DFT results

formula	space group	system	theory	remark	result
TaIr5	C2/m	-	PET-OMat-S (machine-learned potential)	-	formation energy per atom -0.4 eV per atom
PbMgSe2	Cm	-	PET-OMat-S (machine-learned potential)	-	v_t (polycrystal) 2.068 km s⁻¹; Debye temperature Θ_D from the average sound velocity 233.1 K
Na2CAs2	I4/mmm	-	SCAN0	-	calculated bandgap energy 2.2 eV
ordered ZnS0.5Te0.5	I-42d	-	PBEsol	-	C13 51.08 GPa; C33 86.29 GPa; C44 40.08 GPa; Voigt-Reuss-Hill Poisson ratio ν_VRH 0.301; polycrystalline longitudinal elastic wave velocity v_l 4.410 km s⁻¹; v_t (polycrystal) 2.353 km s⁻¹
MnFeCo3PtNi2	P2/m	(001)-plane biaxial strain: +3.6%	HSE06	-	calculated bandgap energy 0.0 eV
Co3Cu5	P4/mmm	-	TASK	-	DOS near E_F (about ±0.2 eV) 0.588 states/eV per atom; spin polarisation near the Fermi level -56.56 %; largest atomic spin magnetic moment 1.948 Bohr magnetons
ScB4As5	I-4	-	PET-MAD-S 1.6+D3(BJ) (machine-learned potential)	-	C44 43.08 GPa; Voigt-Reuss-Hill Poisson ratio ν_VRH 0.357; polycrystalline longitudinal elastic wave velocity v_l 5.511 km s⁻¹; v_t (polycrystal) 2.602 km s⁻¹; Debye temperature Θ_D from the average sound velocity 346.8 K
HfPt2Se5Te	P3m1	-	PBEsol	-	DOS near E_F (about ±0.2 eV) 0.181 states/eV per atom
SrAg2S2	I4/mmm	-	PET-OMAD-S (machine-learned potential)	-	B_0 69 GPa
KAgO2	C2/m	-	HSE06	-	calculated bandgap energy 2.5 eV
SnPtS4	Imma	-	optB88-vdW	-	volume per atom 22 Å^3/atom
Ag2ZnSiSeTe3	Cm	-	TASK	doubtful	electron effective mass 0.16 m_0